Simulation summary

| crystal | symmetry | functional | result |
|---|---|---|---|
| Sr-Ru-Ga compound SrRuGa4 | Pmma | r2SCAN | N(E_F) 0.45 per eV per atom |
| C6H5OF | P21 | r²SCAN+rVV10 | electron effective mass m* 2.90 m₀ |